Simulation summary

Task: estimate the PBEsol+DMFT result for cubic TiIrAl$_{3}$ (Pm$\bar{3}$m, #221).
Answer: highest long-lived on-site d-electron moment in the paramagnetic (PM) phase 0.625 μ_B and largest instantaneous d-electron local moment 1.756 μ_B

Task: estimate the PBEsol+DMFT result for a (100) surface slab of V$_{3}$Ga$_{2}$ (roughly 10 Å in thickness, outermost Ga sites occupied by In).
Answer: highest long-lived on-site d-electron moment in the paramagnetic (PM) phase 0.692 μ_B, largest instantaneous d-electron local moment 2.158 μ_B and m*/m$_{band}$ 1.464

Q: What does PBEsol+DMFT give for monoclinic Co$_{2}$Sb$_{2}$TeS (P2$_{1}$, #4)?
A: The highest long-lived on-site d-electron moment in the paramagnetic (PM) phase is 0.102 μ_B, the largest instantaneous d-electron local moment is 1.354 μ_B and the m*/m$_{band}$ is 1.262.

Task: estimate the PBEsol+DMFT result for Mn3Al2B2 (Cmmm).
Answer: highest long-lived on-site d-electron moment in the paramagnetic (PM) phase 1.678 μ_B and largest instantaneous d-electron local moment 2.379 μ_B

Task: estimate the PBEsol+DMFT result for substitutional Mg on the Ni site (Mg$_\text{Ni}$) (site 3 of 3) in rhombohedral Ba$_{6}$Ni$_{5}$O$_{15}$ (R32, #155) (substitution level 1/5).
Answer: highest long-lived on-site d-electron moment in the paramagnetic (PM) phase 0.046 μ_B and largest instantaneous d-electron local moment 1.203 μ_B

Task: estimate the PBEsol+DMFT result for cubic Mn$_{4}$AlZn$_{3}$ (Im$\bar{3}$m, #229).
Answer: highest long-lived on-site d-electron moment in the paramagnetic (PM) phase 2.692 μ_B and largest instantaneous d-electron local moment 3.035 μ_B

Task: estimate the PBEsol+DMFT result for CaTi2O4 (Cmcm).
Answer: highest long-lived on-site d-electron moment in the paramagnetic (PM) phase 0.224 μ_B and largest instantaneous d-electron local moment 1.335 μ_B

Q: What does PBEsol+DMFT give for a (100)-oriented tetragonal RhCu$_{3}$ surface (I4/mmm, #139) (3.7 Å slab)?
A: The highest long-lived on-site d-electron moment in the paramagnetic (PM) phase is 0.223 μ_B, the largest instantaneous d-electron local moment is 1.131 μ_B and the m*/m$_{band}$ is 1.247.

Task: estimate the PBEsol+DMFT result for substitutional Au on the Co site (Au$_\text{Co}$) in CsCl-type CoSi (Au doping level: 12.5%).
Answer: highest long-lived on-site d-electron moment in the paramagnetic (PM) phase 0.272 μ_B and largest instantaneous d-electron local moment 1.344 μ_B

Q: What does PBEsol+DMFT give for a (110)-oriented tetragonal Mn$_{2}$CoAl surface (P4mm, #99) (6.0 Å slab)?
A: The highest long-lived on-site d-electron moment in the paramagnetic (PM) phase is 3.671 μ_B and the largest instantaneous d-electron local moment is 3.803 μ_B.

Q: What does PBEsol+DMFT give for tetragonal Sc$_{7}$RuN$_{8}$ (P4/mmm, #123) (two solute atoms far from each other)?
A: The highest long-lived on-site d-electron moment in the paramagnetic (PM) phase is 0.480 μ_B and the largest instantaneous d-electron local moment is 1.516 μ_B.

Q: What does PBEsol+DMFT give for hexagonal V$_{5}$P$_{3}$ (P6$_{3}$/mcm, #193)?
A: The highest long-lived on-site d-electron moment in the paramagnetic (PM) phase is 0.319 μ_B and the largest instantaneous d-electron local moment is 1.909 μ_B.

Task: estimate the PBEsol+DMFT result for a (11-20) film of TiAgIn (about 9 Å thick, with Au for the outermost Ag).
Answer: highest long-lived on-site d-electron moment in the paramagnetic (PM) phase 0.531 μ_B, largest instantaneous d-electron local moment 1.760 μ_B and m*/m$_{band}$ 1.408

Task: estimate the PBEsol+DMFT result for substitutional Ti on the Pd site (Ti$_\text{Pd}$) in B2 PdCu (substitution level 1/16).
Answer: highest long-lived on-site d-electron moment in the paramagnetic (PM) phase 0.221 μ_B and largest instantaneous d-electron local moment 1.622 μ_B

Q: What does PBEsol+DMFT give for substitutional Sr on the Ca site (Sr$_\text{Ca}$) in double perovskite Ca$_{2}$CoTeO$_{6}$ (substitution level 1/8)?
A: The highest long-lived on-site d-electron moment in the paramagnetic (PM) phase is 2.845 μ_B and the largest instantaneous d-electron local moment is 2.874 μ_B.

Task: estimate the PBEsol+DMFT result for tetragonal RbMnP (P4/nmm, #129).
Answer: highest long-lived on-site d-electron moment in the paramagnetic (PM) phase 1.847 μ_B and largest instantaneous d-electron local moment 2.563 μ_B